unsupported 5-cation-layer ZrO₂ (111) slab cleaved from the monoclinic P21/c phase, 6 H₂O(ads) per side per cell, cell area 49 Å² | r²SCAN+rVV10 (remark: not checked against measurements) | Δd_1,2/d_bulk (cation layers counted from the surface, average of both surfaces) 0.1 % | Δd_2,3/d_bulk (cation layers counted from the surface, average of both surfaces) 0.4 %
a free-standing (100) film of 6 cation layers cut from polar orthorhombic (Pca21) Hf0.5Zr0.5O2, polar axis c, Hf and Zr in alternate planes, with 1 × (O replaced by 2 Cl) on each face per 26 Å² cell | r²SCAN+rVV10 (remark: not checked against measurements) | cation layer 1–2 spacing change vs. bulk (layer 1 at the positive polar face) -1.8 % | cation layer 2–3 spacing change vs. bulk (layer 1 at the positive polar face) -0.2 % | cation layer 3–4 spacing change vs. bulk (layer 1 at the positive polar face) -0.2 % | cation layer 4–5 spacing change vs. bulk (layer 1 at the positive polar face) -0.1 % | cation layer 5–6 spacing change vs. bulk (layer 1 at the positive polar face) -1.4 %
free-standing (101) slab of polar orthorhombic (Pca21) HfO₂ with 6 cation layers, polar c axis, OH⁻ groups added to the positive face and H⁺ ions to the negative face, 1 of each per 36 Å² surface cell | r²SCAN+rVV10 (remark: not checked against measurements) | cation layer 1–2 spacing change vs. bulk (layer 1 at the positive polar face) -9.9 % | cation layer 2–3 spacing change vs. bulk (layer 1 at the positive polar face) 2.0 % | cation layer 3–4 spacing change vs. bulk (layer 1 at the positive polar face) -1.0 % | cation layer 4–5 spacing change vs. bulk (layer 1 at the positive polar face) 5.3 % | cation layer 5–6 spacing change vs. bulk (layer 1 at the positive polar face) -11.3 %